Calculated properties

At the r²SCAN level, O at the Σ11 (113)[1-10] symmetric tilt grain boundary in fcc Rh (most stable site, one solute atom per 0.84 nm²) shows a r_min(O–Rh) measured from the solute of 1.97 Å, a Bader charge of solute O of -0.92 e and a Voronoi volume of the O solute of 10.0 Å3.